Computed values

r2SCAN+rVV10 predicts that Fm-3m Rh2P(100) on F-43m InAs(100) (remark: this method failed a lab check: work of separation) has an ideal work of separation (W_sep) of 3.22 J m⁻².
r2SCAN+rVV10 gives WN (0001) (P-6m2)/Sr4P2O (001) (I4/mmm) (remark: this method failed a lab check: work of separation) an ideal work of separation (W_sep) of 2.34 J m⁻².
r2SCAN+rVV10 gives Bi2O2Te (103) (I4/mmm)/Ca2AsI (0001) (R-3m) an ideal work of separation (W_sep) of 0.204 J m⁻², a minimum distance across the interface d_min of 3.32 Å and an interface dipole barrier of 0.300 eV.
r2SCAN+rVV10 gives Ba(110) on Ti2N(110) (anti-rutile structure) a separation work of 1.73 J m⁻², a W_adh (upper limit 2 × metal surface energy) of 0.798 J m⁻², a contact angle of 0 ° and an interfacial separation of 2.34 Å.
r2SCAN+rVV10 gives ZnSe (110) (F-43m)/MgGeP2 (101) (I-42d), lattice match 2 an ideal work of separation (W_sep) of 0.706 J m⁻², a minimum distance across the interface d_min of 2.31 Å and an interface dipole barrier of 0.748 eV.
r2SCAN+rVV10 gives R-3m CuCrO2(1-102) on P4/nmm BaHBr(001) an ideal work of separation (W_sep) of 0.448 J m⁻², a minimum distance across the interface d_min of 2.61 Å and an interface dipole barrier of -0.00432 eV.
r2SCAN+rVV10 gives P63/mmc Tc(10-10) on Fm-3m CsH(100) (remark: this method failed a lab check: work of separation) an ideal work of separation (W_sep) of 1.43 J m⁻².
r2SCAN+rVV10 predicts that Fm-3m TaC(100) on Fm-3m Cu(100) has an ideal work of separation (W_sep) of 2.42 J m⁻², a minimum distance across the interface d_min of 1.99 Å and a work function difference (TaC minus Cu) of -1.03 eV.
r2SCAN+rVV10 predicts that Hf2N2S (01-11) (P-3m1)/ThCl4 (101) (I4_1/amd) has an ideal work of separation (W_sep) of 0.813 J m⁻², a minimum distance across the interface d_min of 2.30 Å and an interface dipole barrier of -0.256 eV.
r2SCAN+rVV10 predicts that TlI (111) (Cmcm)/CdO (100) (Fm-3m) has an ideal work of separation (W_sep) of 0.517 J m⁻², a minimum distance across the interface d_min of 2.67 Å and an interface dipole barrier of 0.519 eV.
r2SCAN+rVV10 predicts that Cmcm Hf3AlN(021) on I-42d AgAlS2(101) (remark: this method failed a lab check: work of separation) has an ideal work of separation (W_sep) of 2.44 J m⁻².
r2SCAN+rVV10 predicts that F-43m CdS(110) on Fm-3m BaS(100) has an ideal work of separation (W_sep) of 0.485 J m⁻², a minimum distance across the interface d_min of 2.61 Å and an interface dipole barrier of 2.02 eV.
r2SCAN+rVV10 gives I4/mmm In(110) on Pm-3m RuAl(100) an ideal work of separation (W_sep) of 3.74 J m⁻², a minimum distance across the interface d_min of 2.68 Å and a work function difference (In minus RuAl) of -0.304 eV.
r2SCAN+rVV10 predicts that Ag (110) (Fm-3m)/RbSmS2 (0001) (R-3m), lattice match 2 (remark: this method failed a lab check: work of separation) has an ideal work of separation (W_sep) of 0.310 J m⁻².
r2SCAN+rVV10 predicts that Ag (111) bonded to SrSnO3 (001) (remark: this method failed a lab check: a work of adhesion's change between two substrates) has a separation work of 1.01 J m⁻², a W_adh (upper limit 2 × metal surface energy) of 1.01 J m⁻² and a contact angle of 101 °.
r2SCAN+rVV10 predicts that P4/mbm RbAlF4(001) on P2/c InTaO4(110), fit 2 has an ideal work of separation (W_sep) of 0.304 J m⁻², a minimum distance across the interface d_min of 2.71 Å and an interface dipole barrier of -1.27 eV.
r2SCAN+rVV10 gives C2/m NbAs2(001) on Fm-3m GeTe(110) (remark: this method failed a lab check: work of separation) an ideal work of separation (W_sep) of 1.84 J m⁻².
r2SCAN+rVV10 predicts that RuAs2 (001) (Pnnm)/HfO2 (101) (P4_2/nmc) has an ideal work of separation (W_sep) of 1.03 J m⁻², a minimum distance across the interface d_min of 1.91 Å and an interface dipole barrier of 0.732 eV.
r2SCAN+rVV10 gives PbSb2O6 (10-11) (P-31m)/Ta3N5 (001) (Cmcm) an ideal work of separation (W_sep) of 2.09 J m⁻², a minimum distance across the interface d_min of 2.01 Å and an interface dipole barrier of 0.668 eV.
r2SCAN+rVV10 gives MgIn2S4 (100) (Fd-3m)/AgScSe2 (10-14) (P-3m1) an ideal work of separation (W_sep) of 0.613 J m⁻², a minimum distance across the interface d_min of 2.50 Å and an interface dipole barrier of 0.465 eV.
r2SCAN+rVV10 predicts that Pnma Sb2S3(100) on Fm-3m Mg2Si(111) has an ideal work of separation (W_sep) of 0.506 J m⁻², a minimum distance across the interface d_min of 2.48 Å and an interface dipole barrier of 0.942 eV.
r2SCAN+rVV10 gives MoP (10-10) (P-6m2)/Sc5Ge3 (10-10) (P6_3/mcm) an ideal work of separation (W_sep) of 3.35 J m⁻², a minimum distance across the interface d_min of 2.53 Å and a work function difference (MoP minus Sc5Ge3) of 2.25 eV.
r2SCAN+rVV10 gives NbB2 (10-11) (P6/mmm)/TiC (100) (Fm-3m) an ideal work of separation (W_sep) of 2.49 J m⁻², a minimum distance across the interface d_min of 1.59 Å and a work function difference (NbB2 minus TiC) of -0.194 eV.
r2SCAN+rVV10 gives Pd7Se4 (100) (P2_12_12)/Au (100) (Fm-3m), lattice match 3 an ideal work of separation (W_sep) of 2.01 J m⁻², a minimum distance across the interface d_min of 2.46 Å and a work function difference (Pd7Se4 minus Au) of -0.0109 eV.
r2SCAN+rVV10 predicts that Mg (10-11) (P6_3/mmc)/ZrO2 (110) (Pca2_1), lattice match 3 (remark: this method failed a lab check: work of separation) has an ideal work of separation (W_sep) of 1.31 J m⁻².
r2SCAN+rVV10 predicts that AuSn (10-11) (P6_3/mmc)/Ru (0001) (P6_3/mmc), lattice match 4 has an ideal work of separation (W_sep) of 3.07 J m⁻², a minimum distance across the interface d_min of 2.59 Å and a work function difference (AuSn minus Ru) of -0.725 eV.
r2SCAN+rVV10 predicts that Cu3TaS4 (110) (P-43m)/CeO2 (110) (Fm-3m) has an ideal work of separation (W_sep) of 0.920 J m⁻², a minimum distance across the interface d_min of 1.86 Å and an interface dipole barrier of 1.07 eV.
r2SCAN+rVV10 predicts that MgPd (111) (Pm-3m)/NiTe2 (0001) (P-3m1) has an ideal work of separation (W_sep) of 1.70 J m⁻², a minimum distance across the interface d_min of 2.66 Å and a work function difference (MgPd minus NiTe2) of -0.248 eV.
r2SCAN+rVV10 predicts that Cmmm Nb5B6(010) on P63/mmc InGaO3(10-10) (remark: this method failed a lab check: work of separation) has an ideal work of separation (W_sep) of 2.58 J m⁻².
r2SCAN+rVV10 gives RhSi (100) (P2_13)/RbIO3 (11-20) (R3m), lattice match 2 (remark: this method failed a lab check: work of separation) an ideal work of separation (W_sep) of 1.22 J m⁻².
r2SCAN+rVV10 predicts that I-42d CuInSe2(110) on Pmc21 ScAlN2(110) [wurtzite (10-10)] has an ideal work of separation (W_sep) of 1.20 J m⁻², a minimum distance across the interface d_min of 1.86 Å and an interface dipole barrier of 1.36 eV.
r2SCAN+rVV10 gives the AgBiP2Se6 homobilayer (remark: this method failed a lab check: work of separation) a work of adhesion (W_ad) of 0.261 J m⁻².